DFT-r2SCAN gives PdRh$_6$V (P4/mmm) a real part of the dielectric function at 633 nm of -29 and an ε″(633 nm) of 40.
r2SCAN+rVV10 shifted to the HSE06 gap predicts that ScAgRb$_2$I$_6$ (Fm$\bar{3}$m) has an E$_{onset}$ (direct absorption, α = 10/μm) of 3.25 eV, an absorption coefficient at 589 nm from direct transitions of 0.00 per μm and an ideal solar cell efficiency for a 0.5 μm thick absorber with direct absorption only of 2.9 %.
r2SCAN+U predicts that Ni$_2$SrBaO$_6$ (P$\bar{6}$m2) has an energy separation between the two highest valence bands of 0.00 eV.
DFT-r2SCAN predicts that cementite (Fe$_3$C) has an absorption cross section per unit volume of a small sphere in water from 400 to 700 nm of 14 μm²/μm³ and an absorption cross section per unit volume of a small sphere in water from 700 to 1350 nm of 4.2 μm²/μm³.